Computed values

| crystal | case | theory | remark | shortest interfacial I–Rh bond, adsorbate I to surface Rh [angstrom] | intramolecular I–H bond length of the adsorbed species [angstrom] |
|---|---|---|---|---|---|
| HI adsorbed on Rh(111) with a precoverage of 3.0 CH₂CHCH₂ nm⁻² | A = 1.01 nm² | rev-vdW-DF2 | an adsorbed state may be short-lived | 2.65 | 1.72 |